Computed values

According to MACE-MPA-0 (machine-learned potential), a neutral Na vacancy in NaLi2BiBr6 (R3) (40-atom cell, from the pure elements) has an energy of formation of 2.91 eV.

At the DFT (PBEsol) level, a neutral vacancy on the I sublattice (site 2 of 3) in orthorhombic ordered K0.2Na0.8I (Immm) (supercell size: 30 atoms, reference: pure elements) shows an energy of formation of 3.63 eV.

According to MACE-MPA-0 (machine-learned potential), a neutral vacancy on the Zn sublattice (site 2 of 4) in orthorhombic Zn7SSe6 (Imm2) (supercell size: 28 atoms, reference: pure elements) has an energy of formation of 2.82 eV.

At the WC level, a neutral Mg antisite on the Rh site in monoclinic intermetallic Mg6RhPt (C2/m) (supercell size: 32 atoms, reference: pure elements) (remark: doubtful: it includes the strain energy of another functional's geometry) shows an energy of formation of 1.10 eV.

At the PET-OMat-S (machine-learned potential) level, a neutral vacancy on the Zn sublattice in tetragonal Ni9ZnSi2 (nickel zinc silicide) (P4/mmm) (supercell size: 48 atoms, reference: pure elements) shows an energy of formation of 2.40 eV.

According to vdW-DF3-opt1, a neutral vanadium antisite on the Nb site in cubic intermetallic TiNbV4 (F-43m) (supercell size: 24 atoms, reference: pure elements) (remark: doubtful: it includes the strain energy of another functional's geometry) has an energy of formation of 0.63 eV.

According to hybrid DFT (HSE06), a neutral vacancy on the Ca sublattice in orthorhombic intermetallic CaMg2Rh (Cmcm) (supercell size: 32 atoms, reference: pure elements) (remark: doubtful: it includes the strain energy of another functional's geometry) has an energy of formation of 2.51 eV.

At the DFT (PBEsol) level, a neutral O interstitial defect in tetragonal intermetallic CrMn2Pt (P4/mmm) (supercell size: 32 atoms, reference: pure elements) (remark: doubtful) shows an energy of formation of -2.81 eV.

According to SevenNet-0 (machine-learned potential), a neutral W antisite on the vanadium site in rhombohedral Nb2VWC3 (niobium vanadium tungsten carbide) (R3m) (supercell size: 28 atoms, reference: pure elements) has an energy of formation of 0.24 eV.

At the DFT (PBEsol) level, a neutral vacancy on the Al sublattice (site 5 of 5) in trigonal InGa2Al5N8 (indium gallium aluminum nitride) (P3m1) (supercell size: 64 atoms, reference: pure elements) shows an energy of formation of 8.62 eV.

At the DFT (r2SCAN) level, a neutral vacancy on the P sublattice in orthorhombic Fr2AsP2 (Fmmm) (supercell size: 30 atoms, reference: pure elements) shows an energy of formation of 1.66 eV.

According to DFT (PBEsol), a neutral vacancy on the Cd sublattice (site 2 of 2) in tetragonal ordered Cd0.8Zn0.2Te (I-4m2) (supercell size: 30 atoms, reference: pure elements) has an energy of formation of 2.54 eV.

According to DFT (PBEsol), a neutral vacancy on the Ta sublattice (site 2 of 3) in tetragonal intermetallic Ta3Mo (I4/mmm) (Mo-rich environment, 32 atoms per supercell) has an energy of formation of 3.72 eV.

At the DFT (PBEsol) level, a neutral Sn antisite on the Cu site (site 2 of 4) in trigonal intermetallic ScCu8Sn3 (P3m1) (supercell size: 36 atoms, reference: pure elements) shows an energy of formation of 0.87 eV.

According to DFT (PBEsol), a neutral C interstitial defect in monoclinic In5Te6 (indium telluride) (C2/m) (In-rich environment, 33 atoms per supercell) has an energy of formation of 3.42 eV.

At the MACE-MPA-0 (machine-learned potential) level, a neutral Li interstitial defect in monoclinic NaTlCdTe2 (sodium thallium cadmium telluride) (C2/m) (supercell size: 30 atoms, reference: pure elements) shows an energy of formation of -0.85 eV.